DFT results

| Formula | Space group | System | Functional | Result |
|---|---|---|---|---|
| LuLaO3 | P3m1 | (11-20) surface, 7.5 Å film | HSE06 hybrid DFT | electron affinity (EA) 1.23 eV |
| TaMo3S7Te | P3m1 | - | r²SCAN+rVV10 | density of states within about 0.4 eV of the Fermi energy 0.220 states/eV per atom |
| Ir2Ti2Y | I4/mmm | - | HSE06 hybrid DFT | density of states within about 0.2 eV of the Fermi energy 0.765 states/eV per atom |
| Ta3WCo8 | P3m1 | Nb substituting for Ta (next to 12 Co, 1 Ta and 3 W), 1 in 9 | r2SCAN meta-GGA | ΔE_sub 0.21 eV |